LAK ΔSCF on r2SCAN geometries run on amorphous indium gallium zinc oxide with an atomic ratio of In:Ga:Zn = 1:1:2, In atom (with a share of the trapped electrons; neighbours O at 2.11 and 2.16 Å; nearest metal Ga at 3.18 Å; 2.97 Å from the defect) at interstitial H (charge -1; as a hydroxyl; nearest metals Ga at 2.3 Å, Zn at 2.4 Å, In at 3.0 Å, Ga at 3.1 Å and In at 3.1 Å) (remark: not checked against measurements; a learned potential made the glass; it may ionize in a larger cell; metals trap two of the electrons, and in HSE06 such forms are almost never as stable as charge +1; without the cell's charged background, about 0.2 eV higher per unit of positive charge) finished: core-level In 3d binding-energy shift (relative to its element's mean in the defect-free film) = -0.79 eV
LAK ΔSCF on r2SCAN geometries run on amorphous indium-gallium oxide (1:2 In:Ga), In atom (neighbours O at 2.04, 2.07, 2.14, 2.18 and 2.38 Å; nearest metal Ga at 2.91 Å; 3.25 Å from the defect) at an O vacancy (charge +2; the missing O was bonded to 1 In and 2 Ga; nearest metals Ga at 2.1 Å, Ga at 2.4 Å, Ga at 2.8 Å, In at 3.2 Å and Ga at 3.4 Å) (remark: not checked against measurements; a learned potential made the glass; includes a lasting rearrangement of the glass; without the cell's charged background, about 0.2 eV higher per unit of positive charge) finished: core-level In 3d binding-energy shift (relative to its element's mean in the defect-free film) = 0.40 eV
LAK ΔSCF on r2SCAN geometries run on amorphous In-Ga oxide (In:Ga = 2:1), In atom (neighbours O at 2.04, 2.06, 2.09, 2.17 and 2.54 Å; nearest metal Ga at 3.10 Å; 2.18 Å from the defect) at an O vacancy (charge +2; the missing O was bonded to 4 In; nearest metals In at 2.1 Å, In at 2.2 Å, In at 2.4 Å, In at 2.7 Å and In at 3.2 Å) (remark: not checked against measurements; a learned potential made the glass; without the cell's charged background, about 0.2 eV higher per unit of positive charge) finished: core-level In 3d binding-energy shift (relative to its element's mean in the defect-free film) = 0.36 eV
r2SCAN ΔSCF run on amorphous indium gallium zinc oxide with an atomic ratio of In:Ga:Zn = 10:1:1, In atom (with a share of the trapped electrons; neighbours O at 2.06, 2.15, 2.30 and 2.40 Å; H at 1.75 Å; nearest metal Ga at 3.24 Å; 1.75 Å from the defect) at an O vacancy with one H 2.7 Å away (charge -1; as H on metal; the missing O was bonded to 3 In; the metals nearest to the vacant site are Ga at 1.6 Å, In at 2.1 Å, In at 2.1 Å, In at 2.2 Å and In at 3.9 Å) (remark: not checked against measurements; a learned potential made the glass; it may ionize in a larger cell; metals trap two of the electrons, and in HSE06 such forms are almost never as stable as charge +1; without the cell's charged background, about 0.2 eV higher per unit of positive charge) finished: core-level In 3d binding-energy shift (relative to its element's mean in the defect-free film) = -0.03 eV